Calculated properties

Task: estimate the r²SCAN and r²SCAN+rVV10 result for Ba2Cu2ZrSe5 (C2/m).
Answer: ωLO,max 231 cm-1

Task: estimate the r²SCAN result for BaZr2F10 (C2/c).
Answer: ωLO,max 638 cm-1

Task: estimate the r²SCAN result for α-Mg2GeO4.
Answer: ωLO,max 869 cm-1

Q: What does r²SCAN and r²SCAN+rVV10 give for BaLaAgSe3 (Cmcm)?
A: The ωLO,max is 198 cm-1.

Q: What does r²SCAN give for LiCa4B3N6 (Im-3m)?
A: The ωLO,max is 1795 cm-1.

Q: What does r²SCAN give for Ba3Ir2H12 (P-3m1)?
A: The ωLO,max is 2049 cm-1.

Task: estimate the r²SCAN result for P2TeO7 (P-1).
Answer: ωLO,max 1288 cm-1

Task: estimate the r²SCAN and r²SCAN+rVV10 result for Sr2SnSe3 (C2/c).
Answer: ωLO,max 198 cm-1

Task: estimate the r²SCAN result for TeSe3O9 (Cc).
Answer: ωLO,max 960 cm-1

Task: estimate the r²SCAN result for K5La4Si4O16F (I-4).
Answer: ωLO,max 982 cm-1

Task: estimate the r²SCAN result for LaSnF7 (P21/c).
Answer: ωLO,max 632 cm-1

Task: estimate the r²SCAN and HSE06 result for CuZnW2O8 (P1).
Answer: ωLO,max 937 cm-1

Q: What does r²SCAN give for LiP (P21/c)?
A: The ωLO,max is 432 cm-1.

Task: estimate the r²SCAN and r²SCAN+rVV10 result for SrInAlS4 (Cmcm).
Answer: ωLO,max 496 cm-1

Task: estimate the r²SCAN+U and HSE06 result for UB4O8 (C2/c).
Answer: ωLO,max 1279 cm-1

Task: estimate the r²SCAN result for Na4UO5 (I4/m).
Answer: ωLO,max 688 cm-1

Task: estimate the r²SCAN result for Cu6TaVS8 (P-4m2).
Answer: ωLO,max 459 cm-1

Task: estimate the r²SCAN result for kilchoanite (Ca3Si2O7).
Answer: ωLO,max 1075 cm-1

Q: What does r²SCAN and r²SCAN+rVV10 give for RbSmSe2 (R-3m)?
A: The ωLO,max is 200 cm-1.

Task: estimate the r²SCAN result for Ba2Y(CO3)2F3 (Pbcn).
Answer: ωLO,max 1588 cm-1

Q: What does r²SCAN give for PKU-5 (Al4B6O15)?
A: The ωLO,max is 1499 cm-1.

Task: estimate the r²SCAN+U result for Y2CoRhO6 (P21/c).
Answer: ωLO,max 666 cm-1

Q: What does r²SCAN give for Y5ScN6 (C2/m)?
A: The ωLO,max is 575 cm-1.

Q: What does r²SCAN+U and HSE06 give for SrCoRhO6 (P1)?
A: The ωLO,max is 685 cm-1.